DFT results

With r2SCAN, we obtain for hexagonal SmCo2Al3 in P6/mmm, #191 (+1.5% biaxial strain in the (0001) plane, other dimensions held) a largest single-site spin moment (m_max) of 5.294 Bohr magnetons. Calculations on tetragonal CoPdPt in I4mm, #107 with MACE-MPA-0 (machine-learned potential) yield a mean atomic volume of 14.2 Å³/atom. Calculations on orthorhombic HfSnGe2O8 in Cmmm, #65 with PBEsol yield a bulk modulus B0 of 220 GPa. Calculations on orthorhombic Ga4P2AsSb in Pmm2, #25 with GFN1-xTB (tight binding) yield a mean atomic volume of 24.4 Å³/atom. With GW (G0W0 from PBE), we obtain for trigonal InScNP in P3m1, #156 a calculated electronic band gap of 1.69 eV. With RPBE, we obtain for rhombohedral CsPd2O3 in R-3m, #166 (remark: doubtful: it includes the strain energy of another functional's geometry) an E_form of -0.76 eV/atom. With PET-OMat-S (machine-learned potential), we obtain for Hf2Ti2CrC5 in R-3m a c44 of 163.9 GPa. With PET-OMat-S (machine-learned potential), we obtain for tetragonal cadmium tin arsenide in I-42d, #122 (on the lattice of CdGeAs2) (remark: without LO-TO splitting) a highest phonon wavenumber at q = 0 (without LO–TO splitting) of 248 cm⁻¹. With PBEsol, we obtain for rhombohedral RuNiAl4 in R-3m, #166 a wavenumber of the lowest-lying optical phonon at the Brillouin zone centre (negative if imaginary) of 101.5 cm⁻¹. With Stillinger-Weber (force field), we obtain for monoclinic Cd5Hg3Te8 in Cm, #8 a mean atomic volume of 33.9 Å³/atom. Calculations on orthorhombic CdZn3O4 in Amm2, #38 (+3% biaxial strain in the (001) plane) with PBE yield a distance from zinc to the furthest atom in its first coordination sphere of 2.076 Å and a (001) out-of-plane strain of -4.793 %. Calculations on a two-dimensional structure of vanadium disulfide (on the lattice of MoS2) with HSEsol yield a largest single-site spin moment (m_max) of 1.121 Bohr magnetons. Calculations on orthorhombic CuSnO2 in Imma, #74 (+1% biaxial strain in the (100) plane) with PBEsol yield a distance from oxygen to the furthest atom in its first coordination sphere of 1.934 Å and a (100) out-of-plane strain of -0.341 %. With PBEsol, we obtain for cubic AuCuNiSn in F-43m, #216 an E_form of 0.05 eV/atom. Calculations on orthorhombic ZrTi2N3 in Immm, #71 with PBEsol yield a density of states within about 0.2 eV of the Fermi energy of 0.410 states/eV per atom. Calculations on CoAg2Al in P3m1 (at 10 GPa) with PBEsol yield a volume strain εV of -6.373 %.